crystal & symmetry & theory & E$_{form}$ [eV atom⁻¹] \\
\hline
Ni3Pd & Pmm2 & r2SCAN & 0.10 \\
Au$_{6}$Sr$_{12}$N & R$\bar{3}$ & r2SCAN & -0.62 \\
Ir$_{6}$WTi & P4/mmm & r2SCAN & -0.60 \\
BiPdSr & P$\bar{6}$m2 & r2SCAN+rVV10 & -0.81 \\
BiSm$_{2}$Tl$_{3}$Se$_{6}$ & C2/m & r2SCAN+rVV10 & -1.23 \\
Ag(C$_{8}$H$_{6}$ON$_{4}$S)(PF$_{6}$) & Cm & r2SCAN+rVV10 & -0.71 \\
Hf6NbIn5 & Cmmm & r2SCAN & -0.21 \\
C$_{2}$H$_{10}$AlB$_{5}$N$_{2}$O$_{10}$ & Pc & r2SCAN+rVV10 & -1.59 \\
Rb3Sr2BiO6 & C2/m & r2SCAN & -1.95 \\
Ca$_{2}$As$_{2}$Te & I4/mmm & r2SCAN+rVV10 & -1.20 \\
FeNaCl$_{14}$ & P1 & r2SCAN+rVV10 & -0.59 \\
Al$_{2}$Mg$_{7}$Ca$_{3}$ & R$\bar{3}$m & r2SCAN & -0.09 \\